DFT results

## ZnSiS3 in R3c, +1% uniaxial strain along [0001]
GGA-PBE results
mean transverse strain: -0.157 %

## Ag5Pb2O6 in P-31m, -3.6% uniaxial strain along [0001]
GGA-PBE results
mean transverse strain: 1.485 %

## tetragonal ZrTiO4 in #119, uniaxial strain ε = -2.4% along [110]
GGA-PBEsol results
mean transverse strain: 1.015 %

## trigonal Zn3Si2GeN6 in #157, uniaxial strain ε = -0.8% along [11-20]
GGA-PBE results
mean transverse strain: 0.206 %

## tetragonal TaNbC2 in #123, uniaxial strain ε = +1.5% along [110]
r²SCAN results
mean transverse strain: -0.299 %

## trigonal Si2CGe in #156, uniaxial strain ε = -2.4% along [0001]
r²SCAN results
mean transverse strain: 0.473 %

## rhombohedral VTiCN in #160, uniaxial strain ε = +1% along [1-100]
GGA-PBEsol results
mean transverse strain: -0.210 %

## trigonal ScTaSe2Te2 in #156, uniaxial strain ε = -2% along [11-20]
PBE+D3(BJ) results
mean transverse strain: 0.532 %